We ran rev-vdW-DF2 on the reaction Al(CH3CH(CH2)CH3)(CH3CH(CH3)O)* → Al(CH3CH(CH2)CH3)* + CH3CH(CH3)O* on Al-terminated γ-TiAl(110) and found that its Al–O distance in the transition state, breaking bond is 2.93 Å, its transition-state imaginary-mode wavenumber with immobile slab atoms, sign dropped is 50 1/cm and its ΔZPE‡ (forward) is -0.02 eV.